Computed values

SiGe (R-3m), (11-20) surface, 7.9 Å film, hydrogen-capped by PBEsol (remark: doubtful: it includes the strain energy of another functional's geometry) → excess energy per unit surface area vs. the bulk and free H$_{2}$ molecules 0.260 J m-2